| compound | system | theory | remark | barrier height from the separately adsorbed reactants [eV] |
|---|---|---|---|---|
| reaction RuCp2* + H* → Ru(Cp)* + CpH* on Ru(10-11) | - | optB88-vdW//rev-vdW-DF2 | the same calculation in rev-vdW-DF2 missed its lab check; the path may rise further; a lower path, on which other bonds change too, may exist; only an estimate, as no saddle converged | 1.59 |
| reaction ScCp2Cl* + H* → ScCpCl* + CpH* on Al/Sc-terminated Al3Sc(111) | - | rev-vdW-DF2 | this method missed its lab check; DFT didn't follow the whole path; an earlier saddle may be higher | 0.63 |
| surface reaction CH₃CH* + O* ⟶ CH₃C* + OH* on the Rh(111) slab | - | optB88-vdW//rev-vdW-DF2 | the same calculation in rev-vdW-DF2 missed its lab check; only an estimate, as no saddle converged | 0.80 |
| surface reaction MoCl₄* + Al* ⟶ MoCl₃* + AlCl* on the Mo(111) slab | - | optB88-vdW//rev-vdW-DF2 | the same calculation in rev-vdW-DF2 missed its lab check; only an estimate, as no saddle converged | 0.65 |
| IrF₆* + Si* → IrF₅* + SiF* on Ir(111) (7.8 Si/nm² precoverage) | simulation cell of 1.03 nm² in the surface plane | optB88-vdW//rev-vdW-DF2 | the same calculation in rev-vdW-DF2 missed its lab check on clean surfaces' barriers; the surface itself rearranges; an adsorbed state may be short-lived; it may split as it lands; only an estimate, as no saddle converged; the top lies below the separated reactants or products | -0.85 |
| the reaction Ta(NH)F* + H* → Ta(NH)* + HF* on N-terminated ε-TaN(10-11) | - | optB88-vdW//rev-vdW-DF2 | the same calculation in rev-vdW-DF2 missed its lab check; a reactant or product has no intact minimum | 3.83 |
| the reaction Ni(C2H5)Cl* + H* → NiCl* + C2H6* on Ni(111) | - | optB88-vdW//rev-vdW-DF2 | the same calculation in rev-vdW-DF2 missed its lab check; the saddle is only one stage's, and another may be higher; DFT didn't follow the whole path | 0.47 |
| reaction TaCp(CO)4* + H* → Ta(CO)4* + CpH* on Al-terminated Al3Ta(110) | - | rev-vdW-DF2 | this method missed its lab check; the surface itself rearranges; only an estimate, as no saddle converged | 1.92 |
| reaction of adsorbed N(CH₃)₂ with adsorbed H₂O to form adsorbed HN(CH₃)₂ and OH on W(110) | - | rev-vdW-DF2 | this method missed its lab check | 0.42 |
| reaction NH* + O* → OH* + N* on Mo/N-terminated β-Mo2N(001) | - | rev-vdW-DF2 | this method missed its lab check; the barrier may be too low, as DFT didn't follow the whole path; a much lower path may exist | 1.31 |
| formation of CH₄* and Al* from Al(CH₃)* and H* on Co(0001) | - | rev-vdW-DF2 | this method missed its lab check | 1.94 |
| surface reaction CoCl₂(ads) + H(ads) → CoCl(ads) + HCl(ads) on Co/Si-terminated CoSi(100) | - | rev-vdW-DF2 | this method missed its lab check | 1.62 |
| the reaction MoBr4* + SiH3* → MoBr3* + SiH3Br* on Si-terminated tetragonal MoSi2(112) | - | RPBE//rev-vdW-DF2 | only an estimate, as no saddle converged | 0.52 |
| reaction TiBr4* + SiCl3* → TiBr3* + SiBrCl3* on Si-terminated C49-TiSi2(021) (axes a < c < b) | - | optB88-vdW//rev-vdW-DF2 | the same calculation in rev-vdW-DF2 missed its lab check; the path may rise further; only an estimate, as no saddle converged; further bonds break past the saddle; the top lies below the separated reactants or products | -0.06 |
| surface reaction CH₂CH* + O* ⟶ C₂H₂* + OH* on the Cu(111) slab | - | rev-vdW-DF2 | this method missed its lab check | 0.85 |
| reaction Ir(Cp)* + H* → Ir* + CpH* on Al/Ir-terminated IrAl(110) | - | r2SCAN+rVV10//rev-vdW-DF2 | the same calculation in rev-vdW-DF2 missed its lab check; only an estimate, as no saddle converged | 2.97 |
| reaction ZrI2* + H* → ZrI* + HI* on Si-terminated ZrSi2(021) (axes c < a < b) | - | RPBE//rev-vdW-DF2 | probably too high; only an estimate, as no saddle converged; the top lies below the separated reactants or products | 1.68 |